DFT results

Formula; Symmetry; Functional; Mean distance between the hafnium site and the 16 closest atoms [angstrom]
HfPtNi2Si4 (hafnium platinum nickel silicide); Pm; DFT (r2SCAN); 3.059